Simulation summary

crystal  symmetry  system  theory  mean bond length at the Se site for 3-fold coordination [Å]  mean bond length at the Te site for 3-fold coordination [Å]
HfZrS2TeSe  Pm  2 + 2 superlattice  PBE+D3(BJ)  2.689  2.883